DFT results

We ran r²SCAN on Ni11As8 (P41212) and found that its (ρλ)_max (worst transport axis) is 70.8 ×10⁻¹⁶ Ω m².

We ran r²SCAN on LaCuZn (P-62m) and found that its (ρλ)_max (worst transport axis) is 17.8 ×10⁻¹⁶ Ω m².

We ran r²SCAN on CrNi2Pd (P4/mmm) and found that its (ρλ)_max (worst transport axis) is 14.8 ×10⁻¹⁶ Ω m² and its transport spin polarization is -24 %.

We ran r²SCAN on HfPt8 (I4/mmm) and found that its (ρλ)_max (worst transport axis) is 8.18 ×10⁻¹⁶ Ω m².

We ran r²SCAN on Ti2MoCo (P4/mmm) and found that its (ρλ)_max (worst transport axis) is 10.7 ×10⁻¹⁶ Ω m² and its transport spin polarization is -4 %.

When Zr2N (R-3m) is calculated with r²SCAN, the (ρλ)_max (worst transport axis) is 44.3 ×10⁻¹⁶ Ω m².

When Ba3Cu4As4 (C2/m) is calculated with r²SCAN, the (ρλ)_max (worst transport axis) is 444 ×10⁻¹⁶ Ω m².

We ran r²SCAN on La2RhGa5 (Cmcm) and found that its (ρλ)_max (worst transport axis) is 49.1 ×10⁻¹⁶ Ω m².

When Nb8Sn2Ge (C2/m) is calculated with r²SCAN, the (ρλ)_max (worst transport axis) is 31.4 ×10⁻¹⁶ Ω m².

We ran r²SCAN on NiPd2 (I4/mmm) and found that its (ρλ)_max (worst transport axis) is 9.08 ×10⁻¹⁶ Ω m² and its transport spin polarization is 14 %.

When Ba3Ag2Au3 (Cmcm) is calculated with r²SCAN, the (ρλ)_max (worst transport axis) is 43.8 ×10⁻¹⁶ Ω m².

We ran r²SCAN on Sc5HfAs6 (C2/m) and found that its (ρλ)_max (worst transport axis) is 29.9 ×10⁻¹⁶ Ω m².

We ran r²SCAN on Sr2Ag2Al3 (C2/m) and found that its (ρλ)_max (worst transport axis) is 26.9 ×10⁻¹⁶ Ω m².

We ran r²SCAN on Mg4Ga15Al (P4/mmm) and found that its (ρλ)_max (worst transport axis) is 10.0 ×10⁻¹⁶ Ω m².

When ZrTa8Nb2 (C2/m) is calculated with r²SCAN, the (ρλ)_max (worst transport axis) is 8.06 ×10⁻¹⁶ Ω m².

We ran r2SCAN+U on Ca2NiPtO6 (P21/c) and found that its (ρλ)_max (worst transport axis) is 63.4 ×10⁻¹⁶ Ω m² and its transport spin polarization is 100 %.